Simulation summary

Within HSE06+D3(BJ), Hg2Te2Se3S in Cm (+1.5% equibiaxial strain in (001)) (remark: without LO-TO splitting) is found to have an ω_max(Γ) of 318 cm-1.

PbK6GeSe6 in Cm was studied in PBEsol (remark: doubtful), where its m_h* (harmonic average over directions) equals 0.732 m_0.